First-principles data

InGaAl2O6 (space group R3) (R3 order with 88% unlike pairs) was studied in DFT (PBEsol), where its E − E(R3 order, 25% unlike pairs) equals 11.79 meV atom⁻¹. Within r2SCAN meta-GGA, ordered MgGe0.5Si0.5O3 (space group No. 146) (ordered R3 structure with 12% unlike-atom pairs) (remark: doubtful: it includes the strain energy of another functional's geometry) is found to have an E − E(R3 order, 25% unlike pairs) of 126.7 meV atom⁻¹. Within DFT-LDA, In2GaAlS6 (space group R3) (R3 order with 88% unlike pairs) (remark: doubtful: it includes the strain energy of another functional's geometry) is found to have an E − E(R3 order, 25% unlike pairs) of 15.16 meV atom⁻¹.